## M-phase (P21/c) HfO2 (001) film with 6 layers of metal ions and vacuum on both sides, with 3 adsorbed H2O per face in a 26 Å² surface unit cell
r²SCAN on r²SCAN+rVV10 geometries results
remark: not checked against measurements; some molecules are loosely bound and turn easily; sensitive to the arrangement of H
size of the vacuum-level shift from one face to the other: 0.00 eV